Computed values

According to PBEsol, Y3ZnNiCuAl3 (P-6) has an elastic stiffness constant C33 of 107.5 GPa, an elastic stiffness constant C44 of 68.76 GPa, a νH of 0.298, a polycrystalline P-wave velocity of 5.225 km s⁻¹, a transverse acoustic velocity vT in polycrystalline form of 2.803 km s⁻¹ and an elastic-constant Debye temperature TD of 351.5 K. According to PBEsol, CuZrSn (P63mc) has an elastic stiffness constant C33 of 164.2 GPa, an elastic stiffness constant C44 of 80.56 GPa, a polarization-averaged intraband plasma energy of 2.747 eV, an intraband plasma energy for polarisation parallel to the basal plane of 1.774 eV, an intraband plasma energy for polarisation parallel to the c axis of 4.044 eV and a (ρλ)_avg over directions of 24.05 10⁻¹⁶ Ω m². According to PBEsol, BaMg2H6 (P4/mmm) has an elastic stiffness constant C33 of 79.25 GPa, an elastic stiffness constant C44 of 15.69 GPa, a νH of 0.263, a polycrystalline P-wave velocity of 5.243 km s⁻¹, a transverse acoustic velocity vT in polycrystalline form of 2.972 km s⁻¹ and an elastic-constant Debye temperature TD of 412.7 K. At the PBEsol level, LaZrZn6 (P-6m2) shows an elastic stiffness constant C33 of 150.1 GPa, an elastic stiffness constant C44 of 35.54 GPa, a νH of 0.363, a polycrystalline P-wave velocity of 4.087 km s⁻¹, a transverse acoustic velocity vT in polycrystalline form of 1.893 km s⁻¹ and an elastic-constant Debye temperature TD of 243.2 K. According to PBEsol, IrCo3Al4 (P4/mmm) has an elastic stiffness constant C33 of 347.1 GPa, an elastic stiffness constant C44 of 144.6 GPa, a νH of 0.258, a polycrystalline P-wave velocity of 6.600 km s⁻¹, a transverse acoustic velocity vT in polycrystalline form of 3.768 km s⁻¹ and an elastic-constant Debye temperature TD of 547.1 K. According to PBEsol, RbNa2LaI6 (R3) has an elastic stiffness constant C33 of 15.92 GPa, an elastic stiffness constant C44 of 4.47 GPa, a νH of 0.359, a polycrystalline P-wave velocity of 2.031 km s⁻¹, a transverse acoustic velocity vT in polycrystalline form of 0.953 km s⁻¹ and an elastic-constant Debye temperature TD of 91.19 K. At the rVV10 level, LuHBr (R-3m) shows an elastic stiffness constant C33 of 48.53 GPa, an elastic stiffness constant C44 of 10.08 GPa and a νH of 0.294. According to PBEsol, Al2TaC3 (P-3m1) has an elastic stiffness constant C33 of 385.2 GPa, an elastic stiffness constant C44 of 88.26 GPa, a νH of 0.286, a polycrystalline P-wave velocity of 7.204 km s⁻¹, a transverse acoustic velocity vT in polycrystalline form of 3.945 km s⁻¹ and an elastic-constant Debye temperature TD of 604.3 K. According to r2SCAN, RhGe2 (I4/mcm) has an elastic stiffness constant C33 of 266.4 GPa, an elastic stiffness constant C44 of 33.92 GPa, a νH of 0.331, a polycrystalline P-wave velocity of 5.124 km s⁻¹, a transverse acoustic velocity vT in polycrystalline form of 2.576 km s⁻¹ and an elastic-constant Debye temperature TD of 343.7 K. According to PBEsol, Zr3AgZn2 (P4mm) has an elastic stiffness constant C33 of 137.9 GPa, an elastic stiffness constant C44 of 59.82 GPa, a polarization-averaged intraband plasma energy of 3.504 eV, an intraband plasma energy for polarisation parallel to the basal plane of 3.677 eV, an intraband plasma energy for polarisation parallel to the c axis of 3.129 eV and a (ρλ)_avg over directions of 17.67 10⁻¹⁶ Ω m². According to PBEsol, Cu5ZnSe (P4/mmm) has an elastic stiffness constant C33 of 176.5 GPa, an elastic stiffness constant C44 of 49.08 GPa, a νH of 0.344, a polycrystalline P-wave velocity of 4.696 km s⁻¹, a transverse acoustic velocity vT in polycrystalline form of 2.290 km s⁻¹ and an elastic-constant Debye temperature TD of 322.7 K. At the HSE06 level, BaRu2C2 (I4/mmm) shows an elastic stiffness constant C33 of 146.6 GPa, an elastic stiffness constant C44 of 23.11 GPa, a νH of 0.277, a polycrystalline P-wave velocity of 5.140 km s⁻¹, a transverse acoustic velocity vT in polycrystalline form of 2.854 km s⁻¹ and an elastic-constant Debye temperature TD of 373.5 K. At the PBEsol level, Ta2VC3 (P4/mmm) shows an elastic stiffness constant C33 of 710.7 GPa, an elastic stiffness constant C44 of 178.6 GPa, a νH of 0.225, a polycrystalline P-wave velocity of 7.233 km s⁻¹, a transverse acoustic velocity vT in polycrystalline form of 4.311 km s⁻¹ and an elastic-constant Debye temperature TD of 652.0 K. At the HSE06 level, YAgO (P4/nmm) shows an elastic stiffness constant C33 of 104.2 GPa, an elastic stiffness constant C44 of 13.49 GPa, a νH of 0.320, a polycrystalline P-wave velocity of 4.175 km s⁻¹, a transverse acoustic velocity vT in polycrystalline form of 2.150 km s⁻¹ and an elastic-constant Debye temperature TD of 270.2 K. According to HISS, CsClF6 (R-3m) has an elastic stiffness constant C33 of 16.12 GPa, an elastic stiffness constant C44 of 4.55 GPa, a νH of 0.308, a polycrystalline P-wave velocity of 2.177 km s⁻¹, a transverse acoustic velocity vT in polycrystalline form of 1.146 km s⁻¹ and an elastic-constant Debye temperature TD of 143.2 K. According to HSE06, Ta2VMo2 (R-3m) has an elastic stiffness constant C33 of 286.9 GPa, an elastic stiffness constant C44 of 102.3 GPa, a νH of 0.356, a polycrystalline P-wave velocity of 5.118 km s⁻¹, a transverse acoustic velocity vT in polycrystalline form of 2.423 km s⁻¹ and an elastic-constant Debye temperature TD of 322.8 K.